{"formula": "TaMoCo5Pt", "sg": "Amm2", "xc": "DFT (PBEsol)", "DOS within ~0.4 eV of E_F [states/eV per atom]": 0.868, "DOS spin polarization near E_F [%]": -7.03, "maximum spin magnetic moment on a single atom [μB]": 0.493}
{"formula": "Al1 Co2 Fe1", "sg": "#225", "case": "Ge incorporated on the Fe sublattice (Ge_Fe), 1-in-8 replacement", "xc": "DFT (LDA)", "DOS within ~0.4 eV of E_F [states/eV per atom]": 0.694, "DOS spin polarization near E_F [%]": -30.97, "total spin magnetic moment of the cell [μB]": 35.26, "maximum spin magnetic moment on a single atom [μB]": 2.646}
{"formula": "Co3 Mn2 Ni3", "sg": "#99", "case": "neutral Ni-on-Co antisite defect (Ni_Co) (next to 4 Co, 4 Mn and 4 Ni), 32-atom host supercell", "xc": "DFT (PBEsol)", "DOS within ~0.4 eV of E_F [states/eV per atom]": 1.346, "DOS spin polarization near E_F [%]": 35.01, "total spin magnetic moment of the cell [μB]": 26.4, "maximum spin magnetic moment on a single atom [μB]": 2.701}
{"formula": "S1 Si1 Y2", "sg": "#141", "case": "Cl incorporated on the S sublattice (Cl_S), 10% Cl doping", "xc": "SOGGA11", "DOS within ~0.4 eV of E_F [states/eV per atom]": 0.212}
{"formula": "Ni5Cu3In4", "sg": "P3m1", "case": "Sn substituting for In (next to 3 Cu, 3 In and 8 Ni), 1 in 12", "xc": "r2SCAN+SOC", "DOS within ~0.4 eV of E_F [states/eV per atom]": 0.536}
{"formula": "Ca1 In4 Rh1", "sg": "#51", "case": "Zn incorporated on the In sublattice (Zn_In) (next to 2 Ca, 8 In and 2 Rh), 1-in-16 replacement", "xc": "DFT (PBEsol)", "DOS within ~0.4 eV of E_F [states/eV per atom]": 0.314}
{"formula": "Ba4ZnIn2", "sg": "I4/mmm", "xc": "DFT (PBEsol)", "DOS within ~0.4 eV of E_F [states/eV per atom]": 0.913}
{"formula": "Ag1 Ca2 Sn4 Zn3", "sg": "#21", "case": "Pb incorporated on the Sn sublattice (Pb_Sn) (site 2 of 3), 1-in-12 replacement", "xc": "hybrid DFT (HSE06)", "DOS within ~0.4 eV of E_F [states/eV per atom]": 0.206}